Calculated properties

Formula; Case; Functional; Remark; Alloy formation energy referenced to the corresponding WMo2S6 and WRe2S6 sheets [meV/atom]
WReMoS6; sheet; PBEsol; doubtful: the cell and its end members may not have kept one structure; 3.436